Calculated properties

[HSE06 + Boltzmann transport with a constant relaxation time] Pt5CdAs (P4/mmm), r2SCAN structure (remark: the same calculation in r2SCAN missed its lab check on Hall coefficients for a constant mean free path): low-field Hall coefficient R0 for H ∥ a at T = 295 K = 2.29 ×10⁻¹⁰ m³/C, initial slope dρ_H/dB of the ordinary Hall resistivity at 295 K for B ∥ c (negative if electron-like) = 1.39 ×10⁻¹⁰ m³/C, directional mean of the ordinary Hall coefficient for ωcτ ≪ 1 at 295 K (RH < 0 for electrons) = 1.99 ×10⁻¹⁰ m³/C